entrance complex for the Nb(CH2)(CH3)2Cl2 + CH4 abstraction channel of the gas-phase Nb(CH3)3Cl2 + CH3 reaction, doublet state
functional: ωB97X-D3(BJ)
r(C–H) of the scissile bond: 1.10 Å
Mayer bond order of the reaction's scissile C–H bond: 0.92
C–H separation for the bond created by the reaction: 2.84 Å
C-H Mayer bond order (bond formed by the reaction): 0.00